Compound, Space group, Case, Functional, Remark, Result
Al5Cu2Ag2Rh, Cm, -, PET-OMat-S (machine-learned potential), without LO-TO splitting, maximum zone-center phonon frequency (no LO-TO splitting) 355 cm⁻¹
CSe2, P42/mnm, under 0.5 GPa, HSE06+D3, -, unit cell dimension a 5.512 angstrom; unit-cell edge length c 6.209 angstrom; ρ 2.992 g/cc; avg. NN distance rNN 1.684 angstrom; shortest Se–neighbor distance in the first coordination shell 1.684 angstrom; longest Se bond length in the first coordination shell 1.684 angstrom
C26H12F2N2O4, P21/c, under 1 GPa, HSE06+D3, -, theoretical direct band gap 2.407 eV
CdAuAgSiSe4, I-4, -, optB88-vdW, -, formation energy per atom -0.2 eV/atom
RaAg2SiS4, I222, +3.6% shear strain between [010] and [001], GGA-PBEsol, -, conduction-band effective mass 0.25 m_0
Ag2CrO2, P-3m1, spins up-up-down, LDA+U+SOC, -, theoretical VBM–CBM gap 0.0 eV
Fe4USi4, I4/m, -, PET-OMat-S (machine-learned potential), not the ground state, average volume per atom 14 Å³ per atom
Mg2Sc6N, Fm-3m, -, r²SCAN, -, bulk modulus B 65 GPa
NbCrO3, R-3c, -, LDA, -, net spin moment 0.9 μB/atom
MgEu2H6, P-3m1, -, HSE, -, theoretical VBM–CBM gap 1.6 eV
LaFeSi, P4/nmm, +3% biaxial strain in the (100) plane, r²SCAN, -, DOS near EF (about ±0.2 eV) 0.918 states/eV per atom; ΔE vs. the undeformed cell 12.36 meV per atom; mean in-plane stress (negative in compression) 3.010 GPa
Fe2RuV, P4/mmm, -, vdW-DF-cx, doubtful: it includes the strain energy of another functional's geometry, formation energy per atom -0.1 eV/atom